First-principles data

Mg2CdZnO4 (P3m1) by GGA-PBEsol -> formation energy -1.9 eV per atom
W2MoS4Se2 (Cm) by DFT-LDA (remark: doubtful) -> electron effective mass 0.60 electron masses
Li2Ga2AlGe (P1), Cd substituting for Ga (site 3 of 4), 1 in 8 by GGA-PBE -> density of states within about 0.4 eV of the Fermi level 0.293 states/eV per atom
Hf3TaTi4Si8 (Pm), Al substituting for Si (site 8 of 8), 12.5% Al by GGA-PBE -> density of states within about 0.4 eV of the Fermi level 0.393 states/eV per atom
cubic CsSnI3 (Pm-3m) by HSE06+D3(BJ) -> computed band gap 0.7 eV
AsSb3Se3 (R3m, No. 160), neutral Sb_Se defect, 28-atom cell by GGA-PBEsol -> computed widest gap near the Fermi level 0.237 eV, computed gap between filled and empty levels 0.000 eV
ZnHgTe2 (R3m), (11-20) surface, 11.3 Å film by r2SCAN+rVV10 -> ionization energy 5.2 eV
N2NbZr (P4/mmm, No. 123) by DFT-LDA -> density of states within about 0.4 eV of the Fermi level 0.434 states/eV per atom
Heusler Fe2SnTi (Fm-3m, No. 225), Co_Fe defect, 25% Co by WC -> density of states within about 0.4 eV of the Fermi level 0.528 states/eV per atom, net spin moment of the cell 0.802 μB, largest spin moment on one atom 0.742 μB
Mg3AsSb (Pmm2), Ge substituting for Sb, 12.5% Ge by r²SCAN -> lattice constant a 4.316 Å, lattice constant b 4.612 Å, lattice constant c 6.524 Å, mean distance from the doped site to its 6 nearest neighbours 2.689 Å, change in volume per atom -1.368 %
GeMg4N8SiSn2 (P1, No. 1) by GGA-PBE -> computed band gap 2.1 eV
C2SiTi (P3m1, No. 156) by GGA-PBEsol -> elastic constant C13 136.7 GPa, elastic constant C33 187.7 GPa, elastic constant C44 71.87 GPa, Poisson's ratio (Hill average) 0.311, longitudinal speed of sound in a polycrystal 8.852 km/s, transverse speed of sound in a polycrystal 4.638 km/s
Ru (Fm-3m) by GGA-PBE -> density of states within about 0.2 eV of the Fermi level 1.050 states/eV per atom, mean Fermi velocity 6.963 10⁵ m/s
Mg5Se2Te3(100) slab (C2/m, No. 12), 18.3 Å film by r²SCAN -> electron affinity 3.7 eV
AsGa2N(11-20) slab (P3m1, No. 156), 7.3 Å film by PBE+D3(BJ) (remark: doubtful: it includes the strain energy of another functional's geometry) -> surface energy 0.3 J/m²
HfO4Si(010) slab (Cmmm, No. 65), 13.1 Å film by GGA-PBE -> surface energy 1.1 J/m²